Q: What does r2SCAN+rVV10 give for InMe3 adsorbed on Si(100)-(2×1), with one F on each dimer atom (coverage 0.85 per nm², intact) (remark: at best metastable, as a reacted form is lower in r2SCAN+rVV10)?
A: The shortest bond from adsorbate In to surface F is 2.53 Å and the maximum change in In–C bond length upon adsorption is 0.029 Å.